* unsupported 12-cation-layer (001) slab cleaved from ferroelectric o-Hf0.5Zr0.5O2 (Pca21), polarization along the c axis, alternating Hf/Zr layers, per 26 Å² surface cell: 2 adsorbed H2O per side, 1 H⁺ moved from the positive to the negative side: r2SCAN+rVV10 (remark: not checked against measurements) average cation Bader charge in cation layer 7 (counted from the positive polar surface) 2.67 e, average cation Bader charge in cation layer 8 (counted from the positive polar surface) 2.67 e, average cation Bader charge in cation layer 9 (counted from the positive polar surface) 2.67 e, average cation Bader charge in cation layer 10 (counted from the positive polar surface) 2.67 e, average cation Bader charge in cation layer 11 (counted from the positive polar surface) 2.67 e, average cation Bader charge in cation layer 12 (counted from the positive polar surface) 2.68 e
* unsupported 8-cation-layer (011) slab cleaved from ferroelectric o-ZrO2 (Pca21), polarization along c, per 38 Å² cell: 1 H2O on each side, 1 H⁺ removed from the positive side and added to the negative side: r2SCAN+rVV10 (remark: not checked against measurements) average cation Bader charge in cation layer 7 (counted from the positive polar surface) 2.68 e, average cation Bader charge in cation layer 8 (counted from the positive polar surface) 2.65 e
* a free-standing (101) film of 12 cation layers cut from polar orthorhombic (Pca21) HfO2, polar axis c, with 3 H2O taken up on each face and 1 × (H⁺ taken off on the positive face and H⁺ added on the negative face) per 36 Å² cell: r2SCAN+rVV10 (remark: not checked against measurements) average cation Bader charge in cation layer 7 (counted from the positive polar surface) 2.66 e, average cation Bader charge in cation layer 8 (counted from the positive polar surface) 2.66 e, average cation Bader charge in cation layer 9 (counted from the positive polar surface) 2.66 e, average cation Bader charge in cation layer 10 (counted from the positive polar surface) 2.66 e, average cation Bader charge in cation layer 11 (counted from the positive polar surface) 2.67 e, average cation Bader charge in cation layer 12 (counted from the positive polar surface) 2.66 e